Calculated properties

Q: What does DFT-r2SCAN give for the (11-20) surface of MgZn3S3Se in P3m1 (3.9 Å film)?
A: The valence band maximum below the vacuum level is 6.5 eV.

Task: estimate the DFT-r2SCAN result for Sr2AuN (11-20) in R-3m (3.8 Å film).
Answer: valence band maximum below the vacuum level 2.7 eV